Computed values

Formula, Case, Theory, Remark, E_bind vs. free atom (> 0 if bound) [eV]
lone Re ad-atom on Ti(0001), unreacted with the surface, r2SCAN+rVV10, this method missed its lab check; the slab's magnetism may be an artefact, 6.21
one Nb atom adsorbed on clean p(2×2)-reconstructed Si(100) with asymmetric dimers, unreacted with the surface, rev-vdW-DF2, the same calculation in r2SCAN+rVV10 missed its lab check; the intact adatom is only metastable; the program warned about an electronic state, 6.17
a single Ni adatom on monolayer 1T-PtSe2, unreacted with the surface, HSE06+D3(BJ)//r2SCAN+rVV10, the same calculation in r2SCAN+rVV10 missed its lab check, 1.62
single Al adatom on bare C54-TiSi2(001), unreacted with the surface, RPBE, "the same calculation in r2SCAN+rVV10 missed its lab check; rests on an intact structure that is metastable against reacting with the surface; the thin slab distorts; the surface is metastable, as it has a lower form", 2.75